DFT results

According to r2SCAN + T-matrix and Boltzmann transport, a tantalum atom occupying a gallium lattice site in zinc-blende GaAs (N_defect = 1e20 cm^-3, charge state +2, free-carrier scattering omitted) (remark: this method missed its lab check on dopants that give free carriers) has a lattice thermal conductivity κ_L at 300 K in the mass-only approximation for defect scattering of 27.0 W/m-K.
At the rev-vdW-DF2 level, the band of the symmetric C-H stretch of CH2 bonded to C and Si (one mode per cell) at the reacting site after the step O-H* + Si(nPr)Cl3 → O-Si(nPr)Cl2* + HCl on hydroxylated monoclinic HfO2(-111), with 2.3 terminal OH and 2.3 bridging OH per nm² (1.3 nm² cell) (remark: such values missed their lab check in r2SCAN+rVV10; the product may have lower forms) shows a vibrational frequency in the harmonic approximation of 2917 1/cm.
At the r2SCAN level, a pair made of a tungsten atom occupying an indium lattice site and a zinc monovacancy in InGaZnO4 (space group P2/m, #10) (cation-ordered structure, In site coordinated by 6 O, average distance 2.19 Å, total magnetic moment 1 μB for q = +2 and 0 μB for q = +1) (remark: one charge would lose its carrier to a band) shows a configuration coordinate displacement ΔQ for the +2/+1 transition of 1.14 amu^½ Å and a maximum displacement of any atom between the q = +2 and q = +1 geometries of 0.07 Å.
According to HSE06 on r2SCAN+rVV10 geometries, a bilayer of PtSSe (Se-Pt-S from the bottom) on H-MoTe2 in AbA BcA stacking (stacking sequence read from the bottom up, capital letters denote anions, lattice-matched by strain) (remark: not checked against measurements) has a VBM energy at K with the top-side vacuum level set to zero of -6.194 eV, a contribution of layer 1 from the bottom to the valence band maximum of 100 %, a contribution of layer 2 from the bottom to the valence band maximum of 0.00 %, a CBM energy at the K point referenced to the top-surface vacuum level of -4.774 eV, a layer 1 character of the conduction-band minimum (bottom layer = 1) of 100 % and a layer 2 character of the conduction-band minimum (bottom layer = 1) of 0.00 %.
According to PBEsol ΔSCF on r2SCAN+rVV10 geometries, a surface Si atom (bonded to 3 N, and to Si of the adsorbate; 0.2 Å below the adsorbate-free surface's top heavy atom) beside reacted Si2H6 (split into SiH2 (on N and Si), H (on Si) and SiH3 (on N and Si)) on bare (0001) β-Si3N4 (0.67 nm⁻² coverage) (remark: its lab check passed, but had no case like this; the surface is metastable, as it has a lower form; other products may be lower) has a binding energy E_b of the silicon 2p3/2 level with respect to the vacuum level of the surface without adsorbates (calibrated to one measured line) of 107.02 eV and a silicon 2p3/2 core-electron binding energy shift (ΔCEBE) from the same level in the substrate of 0.29 eV.
At the DD-PBE0 on HSE06 geometries level, an iridium atom occupying a silicon lattice site in 4H-SiC (4H polytype, charge -2, spin 3/2, on the hexagonal site of Si, about C3v symmetry, nucleus: Ir with 4 C at 2.06 to 2.08 Å, part of the defect and with the most spin) (remark: transition-metal guests' couplings missed their lab check; much of the isotropic part may be the PAW potential's error; the PAW potential made test molecules' isotropic parts too large; the orbital term is left out, and may be large; the isotropic part lacks core polarization) shows a Fermi contact hyperfine coupling of ¹⁹³Ir of -26.0 MHz.
According to RPBE//rev-vdW-DF2, the conversion of adsorbed Ir(acac)3 into adsorbed Ir(CH3C(O)CC(CH3)O)(acac)2 plus adsorbed H on Ir(211) covered beforehand with 2.2 B per nm² (1.82 nm² cell, acac: acetylacetonate) (remark: the clean surface was searched harder than the layer) has a change in transition-state energy from the clean surface, with both energies relative to the gas of -0.38 eV.
At the rev-vdW-DF2 level, the band of the bend of CH bonded to two C (mixed with the motion of the slab's own bonds; the 8th highest in wavenumber of 8 such; one mode per cell) at the reacting site after the step O-H* + SiPh(OMe)3 → O-SiPh(OMe)2* + MeOH on SiO2(101) (α-cristobalite, 4.9 single silanols/nm²) (simulation cell of 1.6 nm²) (remark: not checked against measurements; the product may have lower forms; less sure, as it couples to atoms that were held) shows an IR intensity per cell from the dynamic dipole normal to the surface of 0.2 km/mol.
At the ωB97M-V/SMD//B3LYP-D4 level, the second intermediate in the aqueous cleavage of the Si-O bond of SiF3-OSn(OH)3 (a cluster model of a silicate of Sn) by HF with H3O⁺ (3 further explicit waters, etchant at 1 mol/L, its parts already together, associative path; at this point: adduct) shows a WBI of the Si–O bond to the leaving group of 0.61, a q_IAO(central Si) of 2.07 e and a leaving-oxygen IAO charge of -0.86 e.
According to optB86b-vdW on r2SCAN geometries, a vanadium interstitial in TiB2 (space group P6/mmm, #191) (remark: not checked against measurements; may not be converged with the cell's size) has a heat of solution of V from bulk vanadium of 9.61 eV.
At the r2SCAN level, a pair made of substitutional gold and a vanadium interstitial in diamond cubic Si (space group Fd-3m, #227) (spin magnetic moments of 2 and 3 μB in charge states 0 and -1, respectively) (remark: such barriers missed their lab check, and real ones can be far lower) shows a height of the crossing point above the initial-state minimum in the configuration coordinate diagram, electron capture at q = 0 of 0.06 eV, a Marcus barrier for electron capture in charge state 0 of 0.06 eV and a Marcus barrier height for hole trapping at the defect with charge -1 of 1.13 eV.
At the HSE06 on r2SCAN+rVV10 geometries level, a bilayer of boron phosphide on WSSe (S-W-Se from the bottom) in AbA Ba stacking (sites lettered from the bottom, anions in capitals, strained to a common lattice) (remark: not checked against measurements) shows a calculated E_g of 1.28 eV.
At the optB88-vdW//rev-vdW-DF2 level, the dissociation of adsorbed O2 into 2 O adatoms on Si-terminated tetragonal WSi2(112) at an initial O coverage of 12.9 nm⁻² (A = 1.24 nm²) (remark: the same calculation in rev-vdW-DF2 missed its lab check on clean surfaces' barriers; the surface itself rearranges; the layer rearranges into a higher form than its reference, and a lower one may exist; may include a further rebuilding of the surface) shows a reverse barrier referenced to the products adsorbed separately of 4.77 eV.
According to HSE06, a pair made of a boron atom occupying a gallium lattice site and a zinc atom occupying a gallium lattice site in wurtzite GaN (charge 0, spin 1/2, about C1 symmetry, nucleus: Zn with 4 N at 2.01 to 2.14 Å, part of the defect, 3.83 Å from the atom with the most spin) (remark: the isotropic part lacks core polarization) has a principal component of A(⁶⁷Zn) with the smallest absolute value of -0.18 MHz, a middle ⁶⁷Zn A-tensor principal value (ordered by magnitude) of -0.38 MHz and a ⁶⁷Zn principal hyperfine coupling constant (largest in magnitude) of -0.46 MHz.
At the HSE06//r2SCAN+rVV10 level, the removal of one surface atom as LaF3(g) on (0001) face of hexagonal La2O3, initially bare, after each of 5.8 O per nm² is replaced by 2 F (cell area 1.20 nm²) (remark: not checked against measurements; a rebuilt layer, which a real surface needn't reach; an upper bound; the slab may be too thin) shows a minimum removal energy over the sites sampled, any ligands coming from the surface of 6.35 eV.
At the RPBE//rev-vdW-DF2 level, the bond scission of adsorbed CHCCHO that gives CHCCO* and H* on rhodium (100) shows a barrier height from the adsorbed reactant to the transition state of 0.56 eV and an apparent activation barrier, referenced to the gas-phase reactant of -2.13 eV.
At the r2SCAN with half a core hole level, an O atom (neighbours Ga at 1.81 Å (which has 4 O), In at 2.08 Å (5 O), In at 2.26 Å (5 O); 2.54 Å from the defect) at an O vacancy (charge 0; the missing O was bonded to 2 In and 1 Ga; nearest metals Ga at 1.5 Å, In at 1.8 Å, In at 2.3 Å, Ga at 3.4 Å and Ga at 3.4 Å) in In-Ga-O in the amorphous phase (In:Ga at. ratio 1:2) (1 eV smearing, energy calibration from the experimental ZnO peak position) (remark: such values missed their lab check; a learned potential made the glass) shows a rising-edge energy at 0.25 Mb in the O K-edge absorption spectrum of 530.79 eV, a centroid energy of the O K-edge absorption spectrum between 528 and 548 eV of 538.35 eV, an O K-edge XAS peak position (1st of 5 peaks) of 531.7 eV, an O K-edge photoabsorption peak location (no. 2 of 5) of 534.4 eV, a photon energy at the 3rd of 5 O K-edge absorption maxima of 536.6 eV and an O K-edge XANES peak energy (peak 4 of 5) of 540.6 eV.
At the DD-PBE0 on HSE06 geometries level, a phosphorus atom occupying a silicon lattice site in zircon (ZrSiO4) (charge 0, spin 1/2, about Cs symmetry, nucleus: P with 4 O at 1.52 to 1.55 Å, part of the defect, 3.69 Å from the atom with the most spin) (remark: this charge is never the stable one; the isotropic part lacks core polarization) shows an isotropic component of the phosphorus-31 hyperfine tensor of 1.83 MHz and an axial hyperfine parameter b of phosphorus-31 (with A∥ = a + 2b) of 2.62 MHz.
At the RPBE ΔSCF on r2SCAN+rVV10 geometries level, a C atom (bonded to 2 H, C and Al, and to W of the surface; C-C 1.52 Å, C-Al 2.16 Å, C-surface W 2.44 Å) of intact adsorbed AlEt3 on W(110) (clean surface) (0.88 nm⁻² coverage) (remark: not checked against measurements; at best metastable, as a reacted form is lower) shows a core-level C 1s binding-energy shift (relative to C bonded to 2 H, C and Al in gaseous AlEt3, after adding the adsorbate-free surface's work function) of -0.43 eV.
According to r2SCAN+rVV10, Y substituting for Ti at the head-to-tail 90° (101) domain wall in tetragonal PbTiO3 (-1 charge state, defect on the (0.5, 0.5, 0.5) site of the nonpolar parent phase's unit cell, one defect for every 89 Å² of wall) (remark: not checked against measurements; the periodic cell distorts the wall's potential step; uncorrected for its images' field, which can attract the wall; a lower bound) has an overall barrier to wall passage through the defect, lower-barrier direction of 0.171 eV and an overall migration barrier of the domain wall past the defect in the harder direction of 0.171 eV.
According to TASK on r2SCAN geometries, GaAs (F-43m) with Ca on 3.12% of the Ga sites (6.9×10²⁰ cm⁻³) (periodic array of neutral dopants, at the undoped r2SCAN lattice, no spin-orbit coupling) (remark: the same calculation in HSE06 missed its lab check) has a Moss–Burstein shift from rigid-band doping of the pure host to the same hole concentration of 0.421 eV, a Drude effective mass for an equal density of holes in the rigid bands of the undoped host of 0.400 m_e and an unscreened intraband plasma energy ħω_p of the dopant-free host with the Fermi level rigidly shifted to the same hole density of 1.54 eV.
According to harmonic transition-state theory on r2SCAN+rVV10//rev-vdW-DF2, the reaction Si2H6* → 2 SiH3* on Si-terminated NbSi2(10-12) precovered with 6.5 Br per nm² (1.53 nm² cell) (remark: the same calculation in rev-vdW-DF2 missed its lab check on clean surfaces' barriers; the surface itself rearranges; an adsorbed state may be short-lived; the layer rearranges into a higher form than its reference, and a lower one may exist; only an estimate, as no saddle converged) has a log10 k_fwd (s⁻¹) at 200 °C of -8.1, a log10 k_fwd (s⁻¹) at 300 °C of -4.9 and a log10 k_fwd (s⁻¹) at 400 °C of -2.6.
According to r2SCAN+rVV10//rev-vdW-DF2, the surface reaction Hf(NH3)Cl_ads → Hf(NH2)Cl_ads + H_ads on HfN(100), Hf/N termination (remark: the same calculation in rev-vdW-DF2 missed its lab check; the barrier may be too low, as DFT didn't follow the whole path) has a barrier height from the adsorbed reactant to the transition state of 0.37 eV.
According to HSE06 on r2SCAN geometries, an O atom (bonded to 1 Ga and 2 Zn at 1.80 to 1.91 Å) in Ga-Zn-O in the amorphous phase (Ga:Zn at. ratio 1:1) (non-defective cell, melt-quench realization 8) (remark: such values missed their lab check; a learned potential made the glass) has an electric quadrupole coupling constant C_Q of the O-17 nucleus of 5.25 MHz.